We ran r2SCAN+rVV10 on AlCl3 adsorbed on fluorinated monoclinic HfO2(-111), with 18.3 F per nm² (coverage 0.76 per nm², intact) (remark: the surface is metastable, as it has a lower form; a bond of the surface opens) and found that its shortest bond from adsorbate Cl to surface Hf is 2.58 angstrom, its shortest bond from adsorbate Al to surface F is 1.76 angstrom and its largest Al-Cl bond length change upon adsorption is 0.192 angstrom.